Simulation summary

Crystal; System; Theory; Remark; Stable charge state with the Fermi level at the VBM of orthorhombic HfO2 [e]; Most stable charge state for E_F at the conduction band minimum of orthorhombic HfO2 [e]
O vacancy with added N near the interface of orthorhombic HfO2(100) on amorphous SiO2; 0.7 Å from interface 1, on the orthorhombic HfO2 side; HSE06; "one site in one model; shallow levels aren't counted; the defect moves or rebonds away from this site; includes a wider rearrangement of the stack; a more oxidized form may be more stable; its depth differs with its charge"; 5; -1